{"compound": "gas-phase reaction SiH3(OSiH3) → SiH2 + SiH3(OH)", "method": "CCSD(T)//PBE0-D3(BJ)", "remark": "not checked against measurements", "enthalpy of activation at 298 K (one step) [kJ mol⁻¹]": 342.4}
{"compound": "the gas-phase reaction SnH3Ph → SnH2 + C6H6", "method": "r2SCAN-D4//PBE0-D3(BJ)", "remark": "not checked against measurements", "enthalpy of activation at 298 K (one step) [kJ mol⁻¹]": 189.8}